Simulation summary

DFT-PBEsol predicts that CaPbHf2O6 [Imm2] has a lowest zone-centre optic mode frequency (negative when imaginary) of -41.19 cm⁻¹, a mean clamped-ion dielectric constant of 5.399 and a zero-frequency electronic refractive index (directional average) of 2.324. PET-OMAD-S (machine-learned potential) predicts that ordered Sn1.5Ge1.5Pb [R3m] has a lowest zone-centre optic mode frequency (negative when imaginary) of 24.51 cm⁻¹. GFN1-xTB (tight binding) gives ordered Si0.5Sn0.5 [Cm] a lowest zone-centre optic mode frequency (negative when imaginary) of 19.79 cm⁻¹. DFT-r2SCAN predicts that ScPtPdIn [F-43m] has a lowest zone-centre optic mode frequency (negative when imaginary) of 81.03 cm⁻¹. DFT-r2SCAN gives ordered AlP0.4As0.4Sb0.2 [R3m] a lowest zone-centre optic mode frequency (negative when imaginary) of 49.67 cm⁻¹. DFT-PBEsol predicts that Sr2CuZn [R3m] has a lowest zone-centre optic mode frequency (negative when imaginary) of 67.79 cm⁻¹. DFT-PBEsol predicts that In2Al5N4As3 [Cm] has a lowest zone-centre optic mode frequency (negative when imaginary) of 54.22 cm⁻¹. DFT-r2SCAN gives NbPt [Amm2] a lowest zone-centre optic mode frequency (negative when imaginary) of 76.76 cm⁻¹. HISS gives SrMgZnGa2 [I-4m2] (+1.5% biaxial strain in the (110) plane) a lowest zone-centre optic mode frequency (negative when imaginary) of 94.86 cm⁻¹. optB88-vdW gives PdTe2 [Pnnm] (on the lattice of NiTe2) a lowest zone-centre optic mode frequency (negative when imaginary) of 18.99 cm⁻¹. DFT-r2SCAN predicts that CaNi4O8 [R-3m] (+1% biaxial strain in the (0001) plane) has a lowest zone-centre optic mode frequency (negative when imaginary) of 145.3 cm⁻¹. DFT-PBEsol gives Mg2MnHf3Ir6 [Immm] a lowest zone-centre optic mode frequency (negative when imaginary) of 72.33 cm⁻¹. rVV10 predicts that Hf2TiS5Se [Cm] (+3% uniaxial strain along [100]) has a lowest zone-centre optic mode frequency (negative when imaginary) of -91.66 cm⁻¹. DFT (LDA) gives CBrN [Pmmn] (at 2 GPa) a lowest zone-centre optic mode frequency (negative when imaginary) of 88.63 cm⁻¹. HSE12+SOC gives CdZn3S4 [P-4m2] a lowest zone-centre optic mode frequency (negative when imaginary) of 59.34 cm⁻¹. DFT-PBEsol predicts that Cs2CdS2 [Ibam] has a lowest zone-centre optic mode frequency (negative when imaginary) of 41.39 cm⁻¹, a mean clamped-ion dielectric constant of 4.207 and a zero-frequency electronic refractive index (directional average) of 2.051. DFT-r2SCAN gives Na2AcYSe4 [P2/m] a lowest zone-centre optic mode frequency (negative when imaginary) of 53.46 cm⁻¹, a mean clamped-ion dielectric constant of 5.169 and a zero-frequency electronic refractive index (directional average) of 2.274. PET-OMat-S (machine-learned potential) predicts that AlGaTe3 [Cc] (-2% biaxial strain in the (100) plane) has a lowest zone-centre optic mode frequency (negative when imaginary) of 34.84 cm⁻¹. MACE-MPA-0 (machine-learned potential) gives VCrC [P3m1] (on the lattice of HfCrC) a lowest zone-centre optic mode frequency (negative when imaginary) of 171.8 cm⁻¹. SevenNet-l3i5 (machine-learned potential) gives SrAuAs [P-6m2] (on the lattice of SrAuP) a lowest zone-centre optic mode frequency (negative when imaginary) of 25.09 cm⁻¹. PET-OMAD-S (machine-learned potential) gives Ca6PtAg [Amm2] (+1.5% uniaxial strain along [010]) a lowest zone-centre optic mode frequency (negative when imaginary) of 54.58 cm⁻¹. r2SCAN+D3(BJ)-ATM gives BiTaSe4 [I41/a] a lowest zone-centre optic mode frequency (negative when imaginary) of -25.72 cm⁻¹. DFT-r2SCAN gives In4SbBi3 [P-43m] a lowest zone-centre optic mode frequency (negative when imaginary) of 25.69 cm⁻¹. SevenNet-l3i5 (machine-learned potential) gives TiAg [Pmma] a lowest zone-centre optic mode frequency (negative when imaginary) of 69.35 cm⁻¹. GFN1-xTB (tight binding) predicts that ordered In0.8Ga0.2P0.8Sb0.2 [Imm2] (at 1.5 GPa) has a lowest zone-centre optic mode frequency (negative when imaginary) of -29.25 cm⁻¹. DFT-PBEsol gives Zr2MoCu [P4/mmm] a lowest zone-centre optic mode frequency (negative when imaginary) of 100.3 cm⁻¹. MACE-MPA-0 (machine-learned potential) gives In2PBi [I-42d] a lowest zone-centre optic mode frequency (negative when imaginary) of 37.47 cm⁻¹. MACE-MPA-0 (machine-learned potential) predicts that RuCo3Al4 [P4/mmm] has a lowest zone-centre optic mode frequency (negative when imaginary) of 109.4 cm⁻¹. DFT-PBEsol gives NaHS [I4/m] (-2.4% biaxial strain in the (001) plane) a lowest zone-centre optic mode frequency (negative when imaginary) of 45.51 cm⁻¹, a mean clamped-ion dielectric constant of 3.963, a zero-frequency electronic refractive index (directional average) of 1.991 and a ne − no of -0.181. PET-OMAD-S (machine-learned potential) gives ZrV3CN3 [Amm2] a lowest zone-centre optic mode frequency (negative when imaginary) of -81.55 cm⁻¹. PET-OMAD-S+D3(BJ) (machine-learned potential) gives As2SnSe5 [P1] (on the lattice of Sb2SnSe5) a lowest zone-centre optic mode frequency (negative when imaginary) of 35.30 cm⁻¹. DFT-PBEsol gives ordered Mg0.25Cd0.25Zn0.5S [P-42m] (-2% biaxial strain in the (001) plane) a lowest zone-centre optic mode frequency (negative when imaginary) of 65.75 cm⁻¹.